Computed values

## tetragonal perovskite barium metatitanate, vanadium at the Ti position
DFT (r2SCAN) results
remark: the perfect host is probably unstable at 0 K
local moment on the V atom (charge -2, in its PAW sphere): 2.14 μB

## the first transition state in the aqueous cleavage of the Ga-N bond of GaF2(H2O)-NHGa(OH)2(H2O) (a cluster model of GaN) by HF2⁻, 3 further explicit waters, etchant at 1 mol/L, a path on which the metal first binds the new group; at this point: Ga-F forms
ωB97M-V/SMD//B3LYP-D4 results
Ga-N Wiberg bond order (bond to the leaving group): 0.58
intrinsic atomic orbital charge on the central Ga: 1.45 e
intrinsic atomic orbital charge on the leaving N: -0.95 e
Ga-F Wiberg bond order (forming bond): 0.13

## pre-reaction complex of the gas-phase ligand exchange MoF5 + BCl3 → MoClF4 + BCl2F, spin-1/2 state
PW6B95-D3(BJ)//ωB97X-D3(BJ) results
remark: not checked against measurements
enthalpy at 298 K relative to the separated reactants: -16.9 kJ/mol

## anatase TiO2 with 4 P_Ti + 1 Ti vacancy per 12 f.u., relaxed to zero stress, lowest-energy configuration sampled
DFT-PBEsol results
remark: the same calculation in r2SCAN+rVV10 missed its lab check; the rutile cell is partly reconstructed; the anatase cell is partly reconstructed; these methods wrongly put other TiO2 phases below rutile
energy relative to the rutile phase: 77.8 meV per formula unit

## 4H-SiC in P63mc, Si on C's site next to interstitial C, 4H polytype, charge +1, spin 1/2, on the quasi-cubic site of C, about Cs symmetry, nucleus: Si with 3 C at 1.85 to 1.87 Å and 1 Si at 2.18 Å, 2.93 Å from the atom with the most spin, mean of 2 alike
hybrid DFT (HSE06) results
remark: this charge is never the stable one; the isotropic part lacks core polarization
isotropic ²⁹Si hyperfine coupling a: -56.3 MHz
axial ²⁹Si hyperfine coupling b (A∥ = a + 2b): -6.10 MHz

## oxygen vacancy near the Si4O5N2/Si(001) interface, 1.3 Å into the Si from interface 2, total charge 0, reaction: Si-Si + H2 → Si-H + H-Si
RPBE + transition-state theory with a kT/h prefactor results
remark: one path at one site in one model; not checked against measurements
log10 of the zero-point-corrected forward rate per second (at 125 °C): 1.2
log10 of the zero-point-corrected forward rate per second (at 400 °C): 6.2
log10 of the zero-point-corrected reverse rate per second (at 125 °C): -2.1
log10 of the zero-point-corrected reverse rate per second (at 400 °C): 4.3

## surface reaction Ta(CH3)3Cl2_ad → Ta(CH3)3Cl_ad + Cl_ad on Si-terminated TaSi2(10-12) in the presence of 6.5 coadsorbed I per nm², cell cross-section 1.53 nm^2
harmonic transition-state theory on RPBE//rev-vdW-DF2 results
remark: the saddle has no imaginary mode on a rigid slab; the surface itself rearranges; the layer rearranges into a higher form than its reference, and a lower one may exist; the search may have missed a lower arrangement of the layer; the saddle is mainly another motion than the bond's breaking; may be too fast, as any rise to the separated fragments isn't counted
log10 of the reaction probability per collision from the gas (300 °C, if the layer doesn't block it): -33.6

## diffusion of the pair of substitutional P and a vacancy on Si sites in bulk fluorite CoSi2
DFT (r2SCAN) results
remark: not checked against measurements
migration barrier: 2.00 eV

## hydroxylated (-111) surface of monoclinic HfO2, bearing 2.3 terminal and 2.3 bridging OH groups per square nanometre, reaction O-H* + Cu(hfac)2 → O-Cu(hfac)* + Hhfac (first ligand exchange), periodic surface cell, 1.31 nm²
RPBE//r2SCAN+rVV10 results
remark: r2SCAN+rVV10 missed its lab check on barriers; a higher saddle may lie on the way; a lower path may exist
activation barrier (from the adsorbed state): 0.70 eV
transition-state energy (relative to the separated reactants): 1.53 eV
reverse barrier (from an intermediate): 0.54 eV
overall barrier (largest rise from any state to a later one, desorption included): 1.53 eV

## clean W(110), ordered monolayer of the carboxylic acid C11H5F17O2 (R-COOH → RCOO* + ½ H2, R = 1H,1H,2H,2H-perfluorodecyl), coverage 2.36 molecules nm⁻², 1 per surface cell
rev-vdW-DF2 results
remark: a carboxylate has bent over, and binds through its carbon too
number of gauche bonds in the tails: 0 per cell
mean number of bonds to the surface: 6 per molecule
mean bond length from the molecule's C to the surface's W: 2.46 Å

## wurtzite gallium mononitride, In–Mn defect pair (In_Ga–Mn_Ga), charge +2, spin 1, about C1 symmetry, nucleus: Mn with 4 N at 1.78 to 1.82 Å, part of the defect and with the most spin
DD-PBE0 on HSE06 geometries results
remark: not checked against measurements
quadrupole coupling eQVzz/h of ⁵⁵Mn: -9.84 MHz

## an intermediate of the gas-phase ligand exchange TaBr5 + Al(N(CH3)2)3 → Ta(N(CH3)2)Br4 + Al(N(CH3)2)2Br, singlet, with both the old and the new bonds
PW6B95-D3(BJ)//ωB97X-D3(BJ) results
remark: not checked against measurements
enthalpy at 298 K relative to the separated reactants: -145.8 kJ/mol